First-principles data

r²SCAN ΔSCF predicts that low-density a-InGaZnO4 (ρ = 5.24 g/cm³) (pristine structure from quench run 3) (remark: such values missed their lab check; a learned potential made the glass) has a change in the mean binding-energy difference O 1s less In 3d (relative to crystalline In2O3) of 0.26 eV, a change in the mean binding-energy difference O 1s less Ga 2p (relative to crystalline β-Ga2O3) of -0.20 eV and a change in the mean binding-energy difference O 1s less Zn 2p (relative to crystalline ZnO) of -0.22 eV.